Calculated properties

r²SCAN gives BaZnSi3O8 (No. 2) (remark: without LO-TO splitting) a maximum zone-center phonon frequency (no LO-TO splitting) of 1120 cm⁻¹. r²SCAN predicts that Zn3P2S8 (No. 118) has a C11 of 61.2 GPa, a C12 of 20.4 GPa, a C13 of 36.5 GPa, a C33 of 61.3 GPa, a C44 of 35.2 GPa and a C66 of 23.5 GPa.